According to HSE06, a Si vacancy (V_Si) near the interface of SiO2 with the polar basal faces of 4H-SiC (in 4H-SiC, 3.8 Å from C-face SiO2/4H-SiC(000-1) interface 2, site coordinated by 4 C) (remark: one site in one model) has a M_tot (spin) for charge state -2 of 2 μB, a shortest C-C distance across the vacancy in charge state -2 of 3.30 Å and a largest local magnetic moment by Hirshfeld analysis, on C, charge state -2 of 0.55 μB.